First-principles data

Q: What does DFT (r2SCAN) give for the copper gallium tungsten oxide CuGaW₂O₈ [P2, no. 3] (remark: doubtful)?
A: The hole effective mass (harmonic mean over directions) is 3.350 m₀.

Q: What does DFT-LDA give for HfZrS₂Se₂ [P3m1, no. 156] (remark: doubtful: the gap is so narrow that the bands may be inverted)?
A: The hole effective mass (harmonic mean over directions) is 0.451 m₀.

Task: estimate the RPBE result for GeZrO₄ [Pc, no. 7] (in the HfZrO₄ lattice) (remark: doubtful).
Answer: hole effective mass (harmonic mean over directions) 2.495 m₀

Task: estimate the DFT (PBEsol) result for PbHfO3 [Amm2] (+2.4% biaxial strain in the (100) plane).
Answer: hole effective mass (harmonic mean over directions) 0.583 m₀, E(ε) − E(0) 12.78 meV/atom and direction-averaged in-plane stress σip (positive for tension) 5.761 GPa